Computed values

formula, symmetry, system, method, result
Td-TaIrTe₄, -, "sheet, 1 layer", PBE+D3(BJ), cleavage energy E_cl 0.6 J/m²
Rb₂PtCl₃Br₃, R3m, -, PET-OMAD-S (machine-learned potential), V/N 29 A^3/atom